Calculated properties

Compound, Symmetry, Method, Energy relative to the Ibam structure [meV/atom]
SiSe2, I-42d, DFT (LDA), -19.10